Computed values

Within PBEsol, planar-constrained hexagonal h-Al0.75Sc0.25N with 12.5% of the cations replaced by B (zero stress, one Al30Sc12B6N48 special quasirandom structure (SQS)) (remark: not checked against measurements) is found to have an energy relative to the wurtzite phase of 162.6 meV per formula unit. A vacancy of O next to a vacancy of O in monoclinic ZrO2 (P21/c) (charge -1, spin 1/2, on the O site with 4 Zr at a mean 2.21 Å and the O site with 4 Zr at a mean 2.21 Å, about Ci symmetry) was studied in DD-PBE0 on HSE06 geometries, where its net spin on all the O atoms equals 0.23 electrons and its net spin on all the Zr atoms equals 0.77 electrons. Within r²SCAN + T-matrix and Boltzmann transport, Al on Sn's site in rutile SnO2 (P42/mnm) (charge -1, no free-carrier scattering, averaged over directions) (remark: this method missed its lab check on dopants that give free carriers; the defect's scattering is probably a little low) is found to have a threshold defect concentration (lowering the lattice thermal conductivity at 300 K by 10%) of 4.7e+19 cm⁻³ and a threshold defect concentration (lowering the lattice thermal conductivity at 300 K by 50%) of 6.8e+20 cm⁻³. Within CCSD(T)//ωB97X-D3(BJ), the electron-induced heterolytic dissociation AlH3(CO) → AlH3⁻ + CO⁺ in the gas phase (remark: not checked against measurements) is found to have a thermochemical threshold energy at 0 K of 14.02 eV. Within ωB97M-V//r²SCAN+rVV10, HfCl4 adsorbed on a full inhibitor layer of 1,3-dimethylimidazol-2-ylidene (bound by IMe + H* → C5H9N2*; 0.7 per nm²) on amorphous SiO2 with 4.1 OH per nm² (1.45 nm² cell) (remark: not checked against measurements; includes a rearrangement of the surface; one patch of a glass that a learned potential made; the slab has a lower form) is found to have a molecular adsorption energy (negative if bound) of -2.52 eV. Si cluster model SiH2(SiH3)-H undergoing Si-H oxidation by peroxyacetic acid in water (1 M etchant, +3 explicit H2O, multi-step oxidation) was studied in r²SCAN-D4/SMD//B3LYP-D4 (remark: this method missed its lab check), where its Gibbs energy of the reactant complex relative to the separated reactants (25 °C) equals 25.3 kJ/mol, its Gibbs energy of the first transition state relative to the separated reactants (Si-O forms, 25 °C) equals 117.6 kJ/mol, its Gibbs energy of the intermediate relative to the separated reactants (adduct, 25 °C) equals 94.7 kJ/mol, its Gibbs energy of the second transition state relative to the separated reactants (H-O forms, Si-H breaks, O-O breaks and H transfer, 25 °C) equals 100.8 kJ/mol and its Gibbs energy of the product complex relative to the separated reactants (25 °C) equals -385.8 kJ/mol. Within ωB97M-V//ωB97X-D3(BJ), gaseous Fe(C4H6)(CO)3 (name: (butadiene)tricarbonyliron) is found to have a change in the cation's energy on relaxing from the neutral's geometry of -0.67 eV. Within B2GP-PLYP-D3(BJ)//ωB97X-D3(BJ), the gas-phase dissociative ionization e⁻ + Nb(NtBu)F → NbF + NtBu⁺ (rearranged) + 2 e⁻ (remark: not checked against measurements) is found to have a thermochemical threshold energy at 0 K of 11.74 eV.